hexagonal Zr2InN [P6_3/mmc] (-1% uniaxial strain along [0001]) was studied in r²SCAN+SOC, where its near-Fermi-level density of states (DOS, window half-width ≈ 0.2 eV) equals 0.405 states/eV per atom, its energy relative to the unstrained structure equals 0.886 meV atom⁻¹ and its axial stress under uniaxial loading (tensile positive) equals -1.776 GPa. Within r2SCAN, rhombohedral Al3IrO [R-3c] is found to have a crystal density of 7.577 g cm⁻³, a mean nearest-neighbor separation of 2.139 Å, a cell parameter a of 5.886 Å, a unit cell dimension c of 12.67 Å and an average Al-site bond length (2 nearest neighbors) of 2.055 Å. tetragonal Co4ZnIn3 [P4/mmm] was studied in HSE06, where its single-crystal elastic constant C33 equals 252.9 GPa, its single-crystal elastic constant C44 equals 97.21 GPa, its Voigt-Reuss-Hill Poisson ratio ν_VRH equals 0.269, its aggregate compressional wave velocity VP equals 5.282 km/s, its vt (polycrystal) equals 2.969 km/s and its θD from the mean sound velocity equals 409.8 K. Within r2SCAN, orthorhombic YbRuSe3 [Pnma] is found to have an average volume per atom of 20.7 Å³/atom.